Calculated properties

a free-standing (111) film of 5 cation layers cut from rhombohedral (R3) HfO2 (indexed on a 5.1 × 5.1 × 5.1 Å cell, with 2 × (O replaced by 2 F) on each face per 44 Å² cell, faces named by its polarization as cut) was studied in r2SCAN+rVV10 (remark: not checked against measurements; the film left that phase as it relaxed, and what it became depends on the search), where its mean F–cation bond length for 1-coordinated F at the positive polarization face equals 1.89 angstrom, its mean Bader partial charge of F with 1 cation nearest neighbour(s) at the polarisation's positive face equals -0.67 e, its mean cation–F bond length for 2-coordinate F on the positively polarized surface equals 2.13 angstrom, its average q_Bader of F bound to 2 cations (P+ face) equals -0.75 e, its mean cation–O bond length for 3-coordinate O on the positively polarized surface equals 2.09 angstrom and its average q_Bader of O bound to 3 cations (P+ face) equals -1.30 e.